First-principles data

At the PET-MAD-S 1.6 (machine-learned potential) level, Hf1 O5 W1 (Pmn2_1) ((010) in-plane biaxial strain of +1%) shows an energy relative to the unstrained cell of 2.996 meV/atom and a mean in-plane stress, positive in tension of 3.246 GPa.